r²SCAN gives tetragonal Mg$_5$Ni [No. 123] an electronic density of states near the Fermi level (within about 0.2 eV) of 0.397 states/eV per atom.